First-principles data

Within r²SCAN, As2Cd2CoO8 (space group P-1) is found to have a magnetization M of 0.23 μ_B/atom.

A neutral missing N atom (site 1 of 3) in CaN4Sr2W (space group Pmn21) (32-atom cell, chemical potentials of the pure elements) was studied in SevenNet-l3i5 (machine-learned potential), where its E_form equals 3.13 eV.